Simulation summary

Within r²SCAN0, Ba8LaZr7O24 [Pm-3m] is found to have a magnetic moment of 0.0 μB per atom.

Within r²SCANh, Ti7Sn16GeO32 [I222] is found to have a magnetic moment of 0.0 μB per atom.

Ti2TaMo2 [I4/mmm] was studied in r²SCAN (remark: the magnetic order is undecided), where its magnetic moment equals 0.2 μB per atom.

Ca2LaSnN [P4/mmm] was studied in r²SCAN+rVV10, where its magnetic moment equals 0.0 μB per atom.

Te3SeO8 [P-1] was studied in r²SCAN+D4, where its magnetic moment equals 0.0 μB per atom.

Sc2Ni2Tl [Cmmm] was studied in r²SCAN, where its magnetic moment equals 0.0 μB per atom.

Within r²SCAN, Ag16Cd7FeSi8O32 [C2] (remark: the magnetic order is undecided) is found to have a magnetic moment of 0.1 μB per atom.

BaY2Si2O7F2 [P-1] was studied in r²SCAN, where its magnetic moment equals 0.0 μB per atom.

SbTeSe4 [P2/m] was studied in optB86b-vdW, where its magnetic moment equals 0.0 μB per atom.

Within HSE06+D3, Nd2NI3 [C2/m] (remark: 4f moments left out) is found to have a magnetic moment of 0.0 μB per atom.

Within r²SCAN+U, Mo31O45(SO3) [R3] is found to have a magnetic moment of 0.0 μB per atom.

Cd2OS [I-42d] was studied in r²SCAN+rVV10, where its magnetic moment equals 0.0 μB per atom.

LiEu4B3N6 [Im-3m] was studied in r²SCAN, where its magnetic moment equals 2.0 μB per atom.

SrGaSn [P63/mmc] was studied in GGA-PBEsol, where its magnetic moment equals 0.0 μB per atom.

Within HSEsol, AgHg2InSe4 [Cm] is found to have a magnetic moment of 0.0 μB per atom.

Sr2Bi2Te5 [P-3m1] was studied in r²SCAN+rVV10, where its magnetic moment equals 0.0 μB per atom.

Within HSE, raspite (PbWO4) [P21/c] is found to have a magnetic moment of 0.0 μB per atom.

Rb4In2S5 [P-1] was studied in r²SCAN+rVV10, where its magnetic moment equals 0.0 μB per atom.

GeSiS4 [I-4] was studied in SCAN, where its magnetic moment equals 0.0 μB per atom.

Within GGA-PBEsol, TaV5C6 [C2/m] is found to have a magnetic moment of 0.0 μB per atom.

Within r²SCAN, BaCoSiO4 [P63] (remark: the magnetic order is undecided) is found to have a magnetic moment of 0.0 μB per atom.

KTl3Se2 [C2/m] was studied in r²SCANh, where its magnetic moment equals 0.0 μB per atom.

Zr2I3Cl3 [Amm2] was studied in r²SCAN+rVV10, where its magnetic moment equals 0.0 μB per atom.

Within r²SCAN, TiMoTc2 [Fm-3m] is found to have a magnetic moment of 0.0 μB per atom.

WAs2 [C2/m] was studied in r²SCAN, where its magnetic moment equals 0.0 μB per atom.

Within r²SCAN, Cu4ZrS4 [I-42m] is found to have a magnetic moment of 0.0 μB per atom.

MgZn2(AsO4)2 [P21/c] was studied in HSE, where its magnetic moment equals 0.0 μB per atom.

YPt2Au3 [Imm2] was studied in r²SCAN, where its magnetic moment equals 0.0 μB per atom.

Sc4Pt3Ga [R-3m] was studied in r²SCAN, where its magnetic moment equals 0.0 μB per atom.

Ag2SnSeS2 [Cmc21] was studied in HSE06+D3, where its magnetic moment equals 0.0 μB per atom.

Pd5SiSb [P4/mmm] was studied in r²SCAN, where its magnetic moment equals 0.0 μB per atom.

Within r²SCAN+rVV10, arsenopyrite-type FeAsTe is found to have a magnetic moment of 0.0 μB per atom.